We ran r²SCAN+U on LiBaNpF8 in P1 and found that its mean Bader basin volume (Li) is 2.9 Å³, its mean Bader basin volume (Ba) is 24.8 Å³, its mean Bader basin volume (Np) is 13.7 Å³ and its mean Bader basin volume (F) is 15.2 Å³.